DFT results

Calculations on cyclo[C(CH₂CH₃)CH₂CH₂CH₂CH₂]_ads → cyclo[C(CH₂CH₃)CH₂CH₂CH₂CH]_ads + H_ads at the ruthenium (0001) surface with rev-vdW-DF2 (remark: the saddle is mainly another motion than the bond's breaking) yield a C-H bond length in the transition state (breaking bond) of 1.16 angstrom, a ν‡ (magnitude of the imaginary frequency, fixed slab) of 103 cm⁻¹, a net Bader charge of the adsorbate at the transition state of -0.12 e and a ZPE correction to Ea,fwd of -0.02 eV.
With rev-vdW-DF2, we obtain for cyclo[CH₂CHCHCHCHCH]* decomposition to C₆H₆* and adsorbed atomic hydrogen on the (211) surface of iridium a C-H bond length in the transition state (breaking bond) of 1.59 angstrom, a ν‡ (magnitude of the imaginary frequency, fixed slab) of 807 cm⁻¹, a net Bader charge of the adsorbate at the transition state of 0.02 e and a ZPE correction to Ea,fwd of -0.16 eV.